Simulation summary

Q: What does r2SCAN give for Nb<sub>3</sub>Mn<sub>7</sub>FeIn (P3m1, #156)?
A: The plasma frequency is 1.18 eV, the Fermi velocity v<sub>F</sub> (rms) is 1.01 ×10⁵ m/s, the ρ<sub>0</sub> × λ is 38.6 ×10⁻¹⁶ Ω m², the minimum plasma frequency is 1.10 eV, the plasma frequency along the direction where it is highest is 1.22 eV and the ρ<sub>0λ</sub> along the best axis is 36.1 ×10⁻¹⁶ Ω m².

Task: estimate the r²SCAN+rVV10 result for La₄GeAsI₂ (P2/m).
Answer: plasma frequency 2.79 eV, Fermi velocity v<sub>F</sub> (rms) 4.53 ×10⁵ m/s, ρ<sub>0</sub> × λ 31.0 ×10⁻¹⁶ Ω m², minimum plasma frequency 1.77 eV, plasma frequency along the direction where it is highest 3.28 eV and ρ<sub>0λ</sub> along the best axis 23.4 ×10⁻¹⁶ Ω m²

Task: estimate the r2SCAN result for Fe<sub>3</sub>Ni<sub>2</sub> (P4/mmm, #123).
Answer: plasma frequency 6.80 eV, Fermi velocity v<sub>F</sub> (rms) 5.46 ×10⁵ m/s, ρ<sub>0</sub> × λ 7.39 ×10⁻¹⁶ Ω m², minimum plasma frequency 6.48 eV, plasma frequency along the direction where it is highest 6.95 eV and ρ<sub>0λ</sub> along the best axis 6.22 ×10⁻¹⁶ Ω m²

Task: estimate the r2SCAN result for Sr<sub>2</sub>Au<sub>6</sub>AlSi (R-3m, #166).
Answer: plasma frequency 4.50 eV, Fermi velocity v<sub>F</sub> (rms) 7.48 ×10⁵ m/s, ρ<sub>0</sub> × λ 19.0 ×10⁻¹⁶ Ω m², minimum plasma frequency 3.46 eV, plasma frequency along the direction where it is highest 4.93 eV and ρ<sub>0λ</sub> along the best axis 16.3 ×10⁻¹⁶ Ω m²

Q: What does r2SCAN give for Ti3Ru (Immm)?
A: The plasma frequency is 3.94 eV, the Fermi velocity v<sub>F</sub> (rms) is 3.00 ×10⁵ m/s, the ρ<sub>0</sub> × λ is 10.2 ×10⁻¹⁶ Ω m², the minimum plasma frequency is 3.56 eV, the plasma frequency along the direction where it is highest is 4.48 eV and the ρ<sub>0λ</sub> along the best axis is 7.47 ×10⁻¹⁶ Ω m².

Q: What does r2SCAN give for HfFeIrIn (F-43m, #216)?
A: The plasma frequency is 1.80 eV, the Fermi velocity v<sub>F</sub> (rms) is 2.28 ×10⁵ m/s and the ρ<sub>0</sub> × λ is 37.7 ×10⁻¹⁶ Ω m².

Task: estimate the r2SCAN result for LaMnCoGe2 (I-4m2).
Answer: plasma frequency 0.79 eV, Fermi velocity v<sub>F</sub> (rms) 1.73 ×10⁵ m/s, ρ<sub>0</sub> × λ 171 ×10⁻¹⁶ Ω m², minimum plasma frequency 0.55 eV, plasma frequency along the direction where it is highest 1.12 eV and ρ<sub>0λ</sub> along the best axis 107 ×10⁻¹⁶ Ω m²

Task: estimate the r2SCAN result for Pd2Sn (Pnma).
Answer: plasma frequency 4.93 eV, Fermi velocity v<sub>F</sub> (rms) 6.55 ×10⁵ m/s, ρ<sub>0</sub> × λ 14.3 ×10⁻¹⁶ Ω m², minimum plasma frequency 4.38 eV, plasma frequency along the direction where it is highest 5.41 eV and ρ<sub>0λ</sub> along the best axis 12.2 ×10⁻¹⁶ Ω m²

Task: estimate the r2SCAN result for TaMo6 (I4/mmm).
Answer: plasma frequency 6.23 eV, Fermi velocity v<sub>F</sub> (rms) 7.78 ×10⁵ m/s, ρ<sub>0</sub> × λ 10.5 ×10⁻¹⁶ Ω m², minimum plasma frequency 6.02 eV, plasma frequency along the direction where it is highest 6.33 eV and ρ<sub>0λ</sub> along the best axis 10.4 ×10⁻¹⁶ Ω m²

Task: estimate the r2SCAN result for RhPd<sub>14</sub>Zn (Amm2, #38).
Answer: plasma frequency 4.46 eV, Fermi velocity v<sub>F</sub> (rms) 3.23 ×10⁵ m/s, ρ<sub>0</sub> × λ 10.2 ×10⁻¹⁶ Ω m², minimum plasma frequency 3.56 eV, plasma frequency along the direction where it is highest 4.85 eV and ρ<sub>0λ</sub> along the best axis 8.70 ×10⁻¹⁶ Ω m²

Task: estimate the r2SCAN result for Hf<sub>2</sub>ZrAl (P4/mmm, #123).
Answer: plasma frequency 3.66 eV, Fermi velocity v<sub>F</sub> (rms) 3.74 ×10⁵ m/s, ρ<sub>0</sub> × λ 14.2 ×10⁻¹⁶ Ω m², minimum plasma frequency 3.58 eV, plasma frequency along the direction where it is highest 3.83 eV and ρ<sub>0λ</sub> along the best axis 13.0 ×10⁻¹⁶ Ω m²

Task: estimate the r2SCAN result for BaPdGe<sub>2</sub> (R-3m, #166).
Answer: plasma frequency 3.91 eV, Fermi velocity v<sub>F</sub> (rms) 6.43 ×10⁵ m/s, ρ<sub>0</sub> × λ 22.0 ×10⁻¹⁶ Ω m², minimum plasma frequency 2.75 eV, plasma frequency along the direction where it is highest 4.37 eV and ρ<sub>0λ</sub> along the best axis 17.8 ×10⁻¹⁶ Ω m²

Task: estimate the r2SCAN result for BaAu<sub>2</sub>Zn<sub>2</sub> (P4/nmm, #129).
Answer: plasma frequency 4.53 eV, Fermi velocity v<sub>F</sub> (rms) 6.54 ×10⁵ m/s, ρ<sub>0</sub> × λ 16.8 ×10⁻¹⁶ Ω m², minimum plasma frequency 3.68 eV, plasma frequency along the direction where it is highest 4.90 eV and ρ<sub>0λ</sub> along the best axis 14.4 ×10⁻¹⁶ Ω m²

Q: What does r²SCAN+U give for Sr<sub>2</sub>Mo<sub>2</sub>O<sub>5</sub>N (Pmmm, #47)?
A: The plasma frequency is 3.38 eV, the Fermi velocity v<sub>F</sub> (rms) is 5.27 ×10⁵ m/s, the ρ<sub>0</sub> × λ is 23.2 ×10⁻¹⁶ Ω m², the minimum plasma frequency is 0.19 eV, the plasma frequency along the direction where it is highest is 4.64 eV and the ρ<sub>0λ</sub> along the best axis is 13.6 ×10⁻¹⁶ Ω m².

Q: What does r2SCAN give for Mg5Ga3 (I4/mcm)?
A: The plasma frequency is 5.32 eV, the Fermi velocity v<sub>F</sub> (rms) is 8.11 ×10⁵ m/s, the ρ<sub>0</sub> × λ is 15.1 ×10⁻¹⁶ Ω m², the minimum plasma frequency is 5.29 eV, the plasma frequency along the direction where it is highest is 5.37 eV and the ρ<sub>0λ</sub> along the best axis is 15.0 ×10⁻¹⁶ Ω m².

Task: estimate the r2SCAN result for BaPt2In (P63/mmc).
Answer: plasma frequency 4.53 eV, Fermi velocity v<sub>F</sub> (rms) 7.48 ×10⁵ m/s, ρ<sub>0</sub> × λ 18.7 ×10⁻¹⁶ Ω m², minimum plasma frequency 2.05 eV, plasma frequency along the direction where it is highest 5.36 eV and ρ<sub>0λ</sub> along the best axis 13.7 ×10⁻¹⁶ Ω m²